## Si(100)-(2×1), with one F on each dimer atom, Hf atom (in Cl3Hf; bonded to 3 Cl, and to 3 F of the surface) of reacted HfCl4 (split into Cl3FHf (with F from the slab, on F) and Cl (on Si)), coverage 0.85 per nm²
r2SCAN ΔSCF on r2SCAN+rVV10 geometries results
remark: its lab check passed, but had no case like this; its calibration, in a metal, may not carry over; other products may be lower; less sure for a transition metal in a compound
Hf 4f7/2 XPS peak position on a binding-energy scale zeroed at the adsorbate-free surface's vacuum level and calibrated with one measured line: 23.41 eV

## O solute at the Σ3 (112)[1-10] STGB in fcc Ir, one solute atom per 0.72 nm²
DFT (PBEsol) results
remark: the same calculation in r2SCAN missed its lab check
minimum segregation energy over all sites, relative to a substitutional site in bulk Ir (negative if bound): -0.87 eV

## SiH3CH2CHCH2 adsorbed on Si-terminated MnP-type RhSi(011) (axes b < a < c)
detailed balance with unit sticking on rev-vdW-DF2 results
remark: this method missed its lab check on binding energies
log10 of the rate constant for desorption in s⁻¹ at 200 °C: 7.9
log10 of the rate constant for desorption in s⁻¹ at 300 °C: 9.8
log10 of the rate constant for desorption in s⁻¹ at 400 °C: 11.0

## perovskite SrHfO3 with 1 Al for Hf and 1 Ta for Hf in 8 formula units, lowest arrangement found, stress-free, space group P-1, pseudocubic axes a ≤ b ≤ c, single domain at 0 K and fixed strain
DFT-LDA results
remark: the same calculation in r2SCAN+rVV10 missed its lab check
avg. static dielectric constant κ: 36.7
ε<sub>s</sub> along a: 34.6
static dielectric constant along b: 37.6
zero-frequency relative permittivity for E ∥ c: 37.9

## amorphous indium gallium zinc oxide with an atomic ratio of In:Ga:Zn = 3:1:2, In atom (bonded to 6 O at 2.07 to 2.52 Å), defect-free, quenched sample 4
r2SCAN with semicore states results
remark: such values missed their lab check, which had only other elements; a learned potential made the glass
¹¹⁵In NMR quadrupolar coupling parameter C_Q: -251 MHz

## antipolar Pbca Hf<sub>0.5</sub>Zr<sub>0.5</sub>O<sub>2</sub> (011) slab in vacuum (7 cation layers), indexed on a 10.0 × 5.2 × 5.1 Å cell, Hf and Zr in alternate planes, bare
r2SCAN+rVV10 results
remark: not checked against measurements
average nearest-neighbour bond length in cation plane 1 starting from the higher-vacuum-level face: 2.042 angstrom
average nearest-neighbour bond length in cation plane 2 starting from the higher-vacuum-level face: 2.132 angstrom
average nearest-neighbour bond length in cation plane 3 starting from the higher-vacuum-level face: 2.147 angstrom
average nearest-neighbour bond length in cation plane 4 starting from the higher-vacuum-level face: 2.146 angstrom
average nearest-neighbour bond length in cation plane 5 starting from the higher-vacuum-level face: 2.146 angstrom
average nearest-neighbour bond length in cation plane 6 starting from the higher-vacuum-level face: 2.133 angstrom

## a free-standing (001) film of 6 cation layers cut from antipolar orthorhombic (Pbca) HfO2, indexed on a 10.0 × 5.2 × 5.0 Å cell, with 5 H2O taken up on each face per 52 Å² cell
r2SCAN+rVV10 results
remark: not checked against measurements
average M–OH bond length for surface OH coordinated to 2 cations: 2.16 angstrom
average Bader charge per surface OH group with 2 cation neighbors: -0.69 e
mean q<sub>Bader</sub> of H<sub>2</sub>O at the surface (cation coordination number 0): -0.01 e
⟨M–H<sub>2</sub>O⟩ bond length for surface H<sub>2</sub>O on 1 metal center: 2.33 angstrom
mean Bader charge of surface μ_1-H<sub>2</sub>O: 0.02 e

## amorphous W<sub>2</sub>N with one W atom replaced by Sn, mean over sites
r2SCAN meta-GGA results
remark: not checked against measurements; a learned potential made the glass
substitution energy relative to bulk Sn and bulk W: 0.82 eV

## reaction Al(EtCp)(CH3)2* → Al(CH3)2* + (EtCp)* on Al-terminated RuAl(100)
rev-vdW-DF2 results
TS Al···C distance (bond cleavage): 3.25 angstrom
magnitude of the imaginary frequency at the transition state in the rigid-slab approximation: 37 cm-1
net Bader charge of the adsorbate at the transition state: -1.57 e
zero-point energy correction to the forward activation energy: -0.03 eV

## a-InGaZnO<sub>4</sub>, O atom (bonded to 1 In, 1 Ga and 2 Zn; 3.94 Å from the defect) at interstitial H (charge -1; as a hydroxyl; nearest metals Zn at 2.6 Å, Ga at 2.7 Å, In at 2.7 Å, Zn at 2.8 Å and Ga at 2.8 Å)
r2SCAN meta-GGA results
remark: not checked against measurements; a learned potential made the glass; metals trap two of the electrons, and in HSE06 such forms are almost never as stable as charge +1; without the cell's charged background, about 0.2 eV higher per unit of positive charge; with the core hole its sign may differ
initial-state O 1s binding energy relative to the average for oxygen in the defect-free film: 0.40 eV
defect-induced initial-state shift in the O 1s binding energy of the same atom: 0.26 eV

## the aqueous cleavage of the In-O bond of In(OH)2(H2O)-OSi(OH)3 (a cluster model of a silicate of In) by water, 3 further explicit waters, in pure water, hydrolysis
ωB97M-V/SMD//B3LYP-D4 results
remark: this method missed its lab check; includes the metal's uptake of water; the metal may hold too few waters; forms with a further bridge, which can be much lower, were left out
G(reactant complex) − G(separated reactants) at 25 °C: -26.1 kJ/mol
free energy change from the separate reactants to the In-O bond-breaking transition state at 25 °C: 2.7 kJ/mol
Gibbs free energy change from the separated reactants to the product complex at 25 °C: -13.4 kJ/mol

## clean, distorted cubic TaN(100) surface, F atom (bonded to Ta of the surface; F-surface Ta 1.88 Å) of reacted hexafluorobutadiene (split into C4F2 (on N and Ta) and 4 × F (on Ta)), coverage 0.65 per nm²
PBEsol ΔSCF on r2SCAN+rVV10 geometries results
remark: not checked against measurements; the thin slab distorts; the surface is metastable, as it has a lower form; the slab is probably too thin, so it may be 0.4 eV off; other products may be lower
F 1s binding energy shift relative to F bonded to C in gas-phase C<sub>4</sub>F<sub>6</sub> (1.31 Å from its heavy neighbor), with the adsorbate-free surface's work function added: -6.64 eV

## amorphous indium gallium zinc oxide with an atomic ratio of In:Ga:Zn = 1:3:2, O atom (bonded to 1 In, 2 Ga and 1 Zn; 3.82 Å from the defect) at interstitial H (charge +1; as a hydroxyl; nearest metals Ga at 2.4 Å, Zn at 2.6 Å, In at 2.6 Å, Ga at 2.7 Å and Zn at 2.9 Å)
r2SCAN meta-GGA results
remark: such values missed their lab check; a learned potential made the glass
¹⁷O NMR quadrupolar coupling parameter C_Q: -2.04 MHz
η<sub>Q</sub>: 0.68

## elementary step Al(CH3)Cl2* + * → AlCl2* + CH3* on Mo(321)
harmonic transition-state theory on rev-vdW-DF2 results
remark: this method missed its lab check on barriers
log10 of the rate constant of the forward reaction in s⁻¹ at 200 °C: 9.5
log10 of the rate constant of the forward reaction in s⁻¹ at 300 °C: 10.1
log10 of the rate constant of the forward reaction in s⁻¹ at 400 °C: 10.6
log10 of the reverse rate coefficient in s⁻¹ per surface site at 300 °C, for unit coverages of the reacting species: 5.1
log10 of the reaction probability per gas-surface collision at 300 °C: 0.0

## ZnO (space group P6_3mc) doped with 8.8×10²⁰ cm⁻³ of In replacing 2.08% of the Zn atoms, periodic array of neutral dopants, at the undoped r2SCAN lattice, no spin-orbit coupling
r2SCAN meta-GGA results
remark: not checked against measurements
E<sub>F</sub> relative to the CB edge (undoped host, equal number of excess electrons, jellium countercharge): 1.064 eV

## amorphous In-Ga-Zn oxide (In:Ga:Zn = 1:1:4), O atom (bonded to 2 Ga and 1 Zn at 1.85 to 1.94 Å), defect-free, quenched sample 3
HSE06 on r2SCAN geometries results
remark: such values missed their lab check; a learned potential made the glass
¹⁷O NMR quadrupolar coupling parameter C_Q: 5.72 MHz